* Mo2NbTi6 (P-3m1, trigonal): DFT (r2SCAN) mean spins with what they induce (Nb) 0.29 μB
* Fe2Ac3LiO9 (P-3m1, trigonal): DFT (r2SCAN) mean spins with what they induce (Fe) 3.98 μB
* Fe4Y3Si4 (I-43m, cubic): DFT (r2SCAN) mean spins with what they induce (Fe) 1.85 μB
* CoCrP2O8 (P21/m, monoclinic): r2SCAN+U mean spins with what they induce (Co) 4 μB, mean spins with what they induce (Cr) 3 μB
* TiCrNaO4 (Imma, orthorhombic): r2SCAN+U mean spins with what they induce (Cr) 3 μB
* CoY6S4 (Cmcm, orthorhombic): DFT (r2SCAN) mean spins with what they induce (Co) 1.19 μB
* MnAgTlBr5 (C2/c, monoclinic): DFT (r2SCAN) mean spins with what they induce (Mn) 3.99 μB
* Cs3BaMn2F9 (P-3m1): r2SCAN+U mean spins with what they induce (Mn) 5 μB